First-principles data

Task: estimate the r²SCAN result for interstitial H near the interface of SiO2 on Si(001) (model 2) (1.1 Å into the Si from interface 1, bonded to 2 Si at charge +1, bonded to 1 Si at charge -1) (remark: one site in one model; a metastable level in HSE06; includes a wider rearrangement of the stack; the same calculation in HSE06 missed its lab check).
Answer: +1/0 trap level above the silicon valence band edge 0.56 eV

Task: estimate the HSE06 result for a V_O carrying 2 extra F atoms near the Si₄O₅N₂/Si(001) heterointerface (d_int = 0.3 Å (in a-Si₄O₅N₂, from interface #1)) (remark: one site in one model; one charge is only metastable; its depth differs with its charge; this method missed its lab check).
Answer: +2/+1 trap level above the silicon valence band edge -0.26 eV, +2/0 trap level above the silicon valence band edge -0.71 eV and +1/0 trap level above the silicon valence band edge -1.16 eV

Q: What does HSE06 give for a V_N carrying 2 extra H atoms near the Si₃N₄/Si(001) heterointerface (d_int = 3.7 Å (in a-Si₃N₄, from interface #1)) (remark: one site in one model; the passivant doesn't stay bonded at the defect; the defect moves or rebonds away from this site; this method missed its lab check)?
A: The +1/-1 trap level above the silicon valence band edge is 0.83 eV.

Q: What does r²SCAN give for an O vacancy with added H near the interface of HfO2 on Si(001) (1.1 Å into the amorphous HfO2 from interface 1, the upper (001) face of Si against HfO2) (remark: one site in one model; one charge is only metastable; includes a wider rearrangement of the stack; its depth differs with its charge; the same calculation in HSE06 missed its lab check)?
A: The +1/-1 trap level above the silicon valence band edge is 0.79 eV.

Task: estimate the r²SCAN result for H interstitial near the Si(001) interface with Al₂O₃ (0.8 Å into amorphous Al₂O₃ from interface 2 (lower Si(001)/Al₂O₃ interface), bonded to 1 O at charge +1 and to 1 Si at charge -1) (remark: one site in one model; one charge is only metastable; its depth differs with its charge; the same calculation in HSE06 missed its lab check).
Answer: +1/-1 trap level above the silicon valence band edge -0.10 eV

Task: estimate the r²SCAN result for H interstitial near the Si(001) interface with HfSiO₄ (0.1 Å into the Si from interface 1, the upper (001) face of Si against HfSiO4, bonded to 1 O at charge +1, bonded to 1 Si at charge -1) (remark: one site in one model; one charge is only metastable; includes a wider rearrangement of the stack; its rebonding leaves an atom further out short of a bond; not converged with the cell's size; the same calculation in HSE06 missed its lab check).
Answer: +1/0 trap level above the silicon valence band edge 1.46 eV